Within r2SCAN, WNb5 in C2/m, #12 (in the unit cell of WMo5) is found to have a D(E) averaged from about 0.2 eV below to about 0.2 eV above EF of 1.020 states/eV per atom.
Within MS2, RbAg2RhF6 in R-3 is found to have a calculated minimum vertical band gap of 2.215 eV.
BaPtZn2Ga in I4mm was studied in r2SCAN, where its volume equals 21.4 Å3/atom.
KSr2NSe in P4/mmm, #123 was studied in r2SCAN, where its reflectivity at 589 nm equals 18.39 %, its refractive index n (λ = 589 nm) equals 2.428, its k (589 nm) equals 0.386, its refractive index n (λ = 193 nm) equals 1.499 and its k (193 nm) equals 1.239.
Within r2SCAN+D3(BJ), 1T-vanadium disulfide in P-3m1, #164 (+1.2% axial strain in the [11-20] direction) is found to have an average strain perpendicular to the loading direction of -0.283 %.
Within HSE06, ordered Ba0.5Ca0.5Y2O4 in F-43m, #216 is found to have a volume of 16.6 Å3/atom.
AgTlS in P3m1 (on the lattice of KTlS) was studied in HSE06, where its calculated minimum vertical band gap equals 1.019 eV.
Within PBEsol, MgScAlS4 in Imma, #74 is found to have a formation energy of -1.51 eV/atom.